Within r2SCAN+rVV10 with HSE06 band edges, O at an interstitial site in AlSb (F-43m, no. 216) (remark: a further charge may be stable; a lower state may be missing) is found to have a highest stable charge of 0.00 e and a lowest stable charge of -2 e. AlO(ads) on Mo(110) was studied in r2SCAN+rVV10//rev-vdW-DF2 (remark: the same calculation in rev-vdW-DF2 missed its lab check), where its formation energy (against Al(s), H2O(g) and H2(g)) equals -2.06 eV. A Zn atom (bonded to 4 O; 3.26 Å from the defect) at an O vacancy (charge 0; the missing O was bonded to 4 Zn; nearest metals Zn at 1.5 Å, Zn at 1.9 Å, Zn at 2.2 Å, Zn at 2.3 Å and Zn at 3.3 Å) in amorphous InZnO_x (In/Zn = 1/3) was studied in r²SCAN (remark: such values missed their lab check; a learned potential made the glass; includes a lasting rearrangement of the glass), where its quadrupole coupling C_Q of ⁶⁷Zn equals 13.1 MHz and its field-gradient asymmetry η equals 0.34. Within r2SCAN+rVV10, one Mg atom on suspended graphene with a H-saturated double vacancy, each of its 4 edge atoms bearing one H (remark: this method missed its lab check) is found to have a binding energy (at its deepest site, against the free atom, positive if bound) of 0.18 eV, an energy relative to the free atom (at the transition state for passing through) of 1.26 eV, an energy relative to bulk Mg (at its deepest site) of 1.64 eV, an energy relative to bulk Mg (at the transition state for passing through) of 3.08 eV, an energy relative to an adatom on the pristine sheet (at its deepest site) of -0.03 eV and an energy relative to an adatom on the pristine sheet (at the transition state for passing through) of 1.40 eV. Zr5Sn3Si (P63/mcm, no. 193) (after r2SCAN structural relaxation) was studied in LAK + Boltzmann transport with a constant mean free path (remark: the same calculation in r2SCAN missed its lab check; so anisotropic that a polycrystal's value can lie far from the mean), where its ordinary weak-field Hall coefficient at 295 K (negative if electron-like) (field along a) equals -1.17 ×10⁻¹⁰ m³/C, its ordinary weak-field Hall coefficient at 295 K (negative if electron-like) (field along c) equals -2.11 ×10⁻¹⁰ m³/C and its ordinary weak-field Hall coefficient at 295 K (negative if electron-like) (averaged over directions) equals -1.48 ×10⁻¹⁰ m³/C. Within r2SCAN+rVV10, HBr/α-Al2O3(0001) (clean surface) (coverage 0.73 per nm², reacted: split into Br (on Al) and H (on O), 1 Br-H bond opened) is found to have a shortest bond from adsorbate Br to surface Al of 2.28 Å and a shortest bond from adsorbate H to surface O of 0.97 Å. Within PBEsol ΔSCF on r2SCAN+rVV10 geometries, a C atom (bonded to H and 2 C; one of 5 alike) of intact adsorbed aniline on fluorinated m-HfO2(-111) slab with 18.3 F atoms per nm² of surface (coverage = 0.76/nm2) (remark: its lab check passed, but had no case like this; the surface is metastable, as it has a lower form; a bond of the surface opens) is found to have a core-level C 1s binding energy (from the vacuum level of the adsorbate-free surface, calibrated to one measured line) of 290.76 eV. LaCu2 (P6/mmm) (r2SCAN structure) was studied in r2SCAN + Boltzmann transport with a constant relaxation time (remark: this method missed its lab check on Hall coefficients for a constant mean free path; the mean Hall coefficient's sign depends on the scattering that is assumed), where its ordinary weak-field Hall coefficient at 295 K (negative if electron-like) (field along a) equals -0.849 ×10⁻¹⁰ m³/C, its ordinary weak-field Hall coefficient at 295 K (negative if electron-like) (field along c) equals -1.09 ×10⁻¹⁰ m³/C and its ordinary weak-field Hall coefficient at 295 K (negative if electron-like) (averaged over directions) equals -0.930 ×10⁻¹⁰ m³/C. star-C4 adsorbed on Si-terminated CoSi2(111) (star-C4: three bare carbon atoms around a fourth) was studied in rev-vdW-DF2 (remark: this method missed its lab check), where its formation energy (against CH4(g) and H2(g)) equals 9.02 eV. PCl3 on Si(100)-(2×1) with each dimer atom capped by a single H (coverage 0.85 per nm², reacted: split into PCl2 (on Si) and Cl (on Si), 1 P-Cl bond opened) was studied in HSE06-D3//r2SCAN+rVV10 (remark: not checked against measurements; other products may be lower), where its reactive adsorption energy from the gas (negative if exothermic) equals -1.23 eV. polar orthorhombic (Pca21) HfO2 with Ca on 6.25% of the cation sites and compensating vacancies on 3.12% of the O sites (cell and ions relaxed to zero stress, single Hf30Ca2O62 SQS cell, single-domain state, 1 along the long axis, 3 along P measured from the fluorite phase) was studied in HSE06 (remark: not checked against measurements), where its piezoelectric constant e33 equals -1.03 C/m², its piezoelectric constant e31 equals -1.41 C/m², its piezoelectric constant e32 equals -1.36 C/m², its piezoelectric constant e15 equals -0.26 C/m² and its piezoelectric constant e24 equals 0.44 C/m². A Si dangling bond (backed by three Si, a centre of the Pb family) (charge -1; 0.7 Å into the Si from the interface; nearest its centre are Si at 0.0 Å, Si at 2.3 Å and Si at 2.4 Å) in a stack of SiO2 on Si(001) under 1.5% biaxial tension was studied in PBEsol on HSE06 geometries (remark: atoms' shifts narrowly missed their lab check; one small model of the interface), where its initial-state Si 2p binding-energy shift caused by the defect (one atom 0.0 Å from the defect's centre) equals -1.09 eV, its initial-state Si 2p binding-energy shift caused by the defect (one atom 2.3 Å from the defect's centre) equals -0.63 eV, its initial-state Si 2p binding-energy shift caused by the defect (mean over 2 atoms 2.4 Å from the defect's centre) equals -0.51 eV, its initial-state O 1s binding-energy shift caused by the defect (one atom 3.1 Å from the defect's centre) equals -0.57 eV, its initial-state O 1s binding-energy shift caused by the defect (one atom 3.5 Å from the defect's centre) equals -0.56 eV and its initial-state O 1s binding-energy shift caused by the defect (one atom 3.6 Å from the defect's centre) equals -0.34 eV. Mo at an interstitial site in rutile MgF2 (P42/mnm, no. 136) was studied in r²SCAN (remark: this charge state isn't settled), where its distance from the Mo atom to its nearest neighbour, F (charge +4) equals 1.95 Å, its distance from the Mo atom to its nearest neighbour, F (charge +3) equals 2.01 Å, its distance from the Mo atom to its nearest neighbour, F (charge +2) equals 2.08 Å, its distance from the Mo atom to its nearest neighbour, F (charge +1) equals 2.16 Å, its distance from the Mo atom to its nearest neighbour, F (charge 0) equals 2.21 Å and its distance from the Mo atom to its nearest neighbour, F (charge -1) equals 2.26 Å. La_Ti in the TiN(001)/m-HfO2(010)/TiN(001) stack with 3.7 excess O per nm² (outermost electrode layer at interface 1, site coordinated by 5 N + 1 O, 9.4×10¹³ cm⁻²) was studied in r²SCAN (remark: one site in one model; not checked against measurements), where its formation energy at the electrode's Fermi level (against double hcp La and hcp Ti) equals 1.91 eV. Within HSE06, an added F atom (bonded to 1 C at 1.33 Å; 1.7 Å into the amorphous SiO2 from the interface at the Si face (0001) of 4H-SiC) at a C dangling bond (backed by three Si, a C adatom over a second-layer C) with added F (charge 0; 1.1 Å into the amorphous SiO2 from the interface at the Si face (0001) of 4H-SiC) in a stack of SiO2/4H-SiC structure with polar interfaces (remark: one small model of the interface) is found to have an intrinsic-atomic-orbital (IAO) charge of F (ground state) of -0.26 e. Within r2SCAN+rVV10, the etch step (*Ge)(*GeH)2GeH + H2O(g) → (*Ge)(*GeH)2Ge(OH) + H2(g) (H2O replacing H) on Ge(110), with one H on each top Ge atom (1.36 nm² cell) is found to have a length of the new Ge-O bond in the product of 1.81 Å.